[rev-vdW-DF2] CH3CH2OH adsorbed on Mo(110) precovered with 2.3 (Cp) per nm², 1.75 nm² cell: shortest interfacial O–Mo bond, adsorbate O to surface Mo = 2.40 Å, longest C-H bond length in the adsorbate = 1.11 Å, r(C–C) within the adsorbate = 1.51 Å, C–O bond distance in the adsorbate = 1.45 Å, O–H bond distance in the adsorbate = 1.00 Å